{"compound": "the gas-phase dissociative ionization e⁻ + InO2 → InO⁺ (as loosely held pieces) + O + 2 e⁻", "method": "PBE0-D3(BJ)//ωB97X-D3(BJ)", "remark": "not checked against measurements", "thermochemical reaction threshold ΔE(0 K) [eV]": 11.20}
{"compound": "amorphous SiO2 with 4.1 OH per nm²", "system": "reaction O-H* + Hf(MeCp)2Me(OMe) → O-Hf(MeCp)2Me* + MeOH (Hf(MeCp)2Me(OMe) = methoxo(methyl)bis(methylcyclopentadienyl)hafnium) at a full inhibitor layer of acetic acid (bound by AcOH + OH* → C2H3O2* + H2O; 3.4 per nm²), 1.45 nm² cell, gas at 10 Pa", "method": "transition-state theory on rev-vdW-DF2//r²SCAN+rVV10", "remark": "not checked against measurements; a spectator ligand has slipped on or left its metal; from a constrained structure, not a true saddle; one patch of a glass that a learned potential made; the slab has a lower form; with estimated vibrations", "log10 of the net rate per site in s⁻¹ at 150 °C, ignoring competing reactions": -21.5, "log10 of the net rate per site in s⁻¹ at 250 °C, ignoring competing reactions": -18.3, "log10 of the net rate per site in s⁻¹ at 350 °C, ignoring competing reactions": -16.2}